Compound, Case, Functional, Spin-up minus spin-down electron count in the atom's Voronoi cell [electrons]
diamond cubic silicon, "C-C pair (C_Si–C_i), charge 0, spin 1, about D2d symmetry, nucleus: Si with 4 Si at 2.35 Å, 3.43 Å from the atom with the most spin, mean of 8 alike", PBEsol on HSE06 geometries, 0.043